Simulation summary

According to scalar-relativistic LDA, the P + La system (two neutral atoms in free space) (lowest-energy state found, with respect to the isolated atoms) (remark: not checked against measurements) has a pair potential V(r) at r = 2 Å of -3.606 eV and a pair potential V(r) at r = 2.2 Å of -5.021 eV.
At the scalar-relativistic r2SCAN level, the Pd + La system (two neutral atoms in free space) (lowest-energy state found, with respect to the isolated atoms) (remark: not checked against measurements) shows a pair potential V(r) at r = 0.35 Å of 9404.8 eV, a pair potential V(r) at r = 0.4 Å of 6538.1 eV, a pair potential V(r) at r = 0.45 Å of 4710.2 eV, a pair potential V(r) at r = 0.5 Å of 3467.0 eV, a pair potential V(r) at r = 0.6 Å of 1929.7 eV and a pair potential V(r) at r = 0.7 Å of 1116.0 eV.
According to scalar-relativistic Hartree-Fock, the Ru + Tl system (two neutral atoms in free space) (lowest-energy state found, with respect to the isolated atoms) (remark: not checked against measurements) has a pair potential V(r) at r = 0.4 Å of 8042.4 eV, a pair potential V(r) at r = 0.45 Å of 5607.8 eV, a pair potential V(r) at r = 0.5 Å of 4023.2 eV, a pair potential V(r) at r = 0.6 Å of 2225.1 eV, a pair potential V(r) at r = 0.7 Å of 1291.1 eV and a pair potential V(r) at r = 0.8 Å of 761.9 eV.
At the scalar-relativistic Hartree-Fock level, the Al + Fe system (two neutral atoms in free space) (lowest-energy state found, with respect to the isolated atoms) (remark: not checked against measurements) shows a pair potential V(r) at r = 1 Å of 62.13 eV, a pair potential V(r) at r = 1.1 Å of 40.60 eV, a pair potential V(r) at r = 1.2 Å of 26.93 eV, a pair potential V(r) at r = 1.3 Å of 18.54 eV, a pair potential V(r) at r = 1.4 Å of 13.19 eV and a pair potential V(r) at r = 1.5 Å of 9.625 eV.
According to scalar-relativistic PBE0, the Ar + W system (two neutral atoms in free space) (lowest-energy state found, with respect to the isolated atoms) (remark: not checked against measurements; lacks spin-orbit coupling, which matters here) has a pair potential V(r) at r = 2.8 Å of 0.249 eV, a pair potential V(r) at r = 3 Å of 0.139 eV and a pair potential V(r) at r = 3.25 Å of 0.066 eV.
At the scalar-relativistic PBE0 level, the He + Hg system (two neutral atoms in free space) (lowest-energy state found, with respect to the isolated atoms) (remark: not checked against measurements) shows a pair potential V(r) at r = 1.4 Å of 5.857 eV, a pair potential V(r) at r = 1.5 Å of 4.225 eV, a pair potential V(r) at r = 1.6 Å of 3.084 eV, a pair potential V(r) at r = 1.8 Å of 1.679 eV, a pair potential V(r) at r = 2 Å of 0.925 eV and a pair potential V(r) at r = 2.2 Å of 0.508 eV.
At the scalar-relativistic ωB97M-V level, an isolated pair of neutral Ti and Rh atoms (lowest electronic state found, relative to the separate atoms) (remark: not checked against measurements) shows a pair potential V(r) at r = 0.6 Å of 952.5 eV, a pair potential V(r) at r = 0.7 Å of 531.2 eV, a pair potential V(r) at r = 0.8 Å of 298.9 eV, a pair potential V(r) at r = 0.9 Å of 173.1 eV, a pair potential V(r) at r = 1 Å of 102.1 eV and a pair potential V(r) at r = 1.1 Å of 60.09 eV.
At the scalar-relativistic LDA level, the B + As system (two neutral atoms in free space) (lowest-energy state found, with respect to the isolated atoms) (remark: not checked against measurements) shows a pair potential V(r) at r = 0.8 Å of 71.46 eV, a pair potential V(r) at r = 0.9 Å of 44.65 eV, a pair potential V(r) at r = 1 Å of 27.34 eV, a pair potential V(r) at r = 1.1 Å of 15.67 eV, a pair potential V(r) at r = 1.2 Å of 7.827 eV and a pair potential V(r) at r = 1.3 Å of 2.695 eV.